DFT results

The Ga(Zr)-Nb(Zr) associate in baddeleyite (ZrO2) (charge +1, spin 1/2, about C1 symmetry, nucleus: Zr with 7 O at 2.04 to 2.31 Å, 2.31 Å from the atom with the most spin) was studied in PBEsol on HSE06 geometries (remark: a lower, rearranged state exists; the isotropic part lacks core polarization), where its axial hyperfine parameter b of ⁹¹Zr (defined by A∥ = a + 2b) equals 0.38 MHz.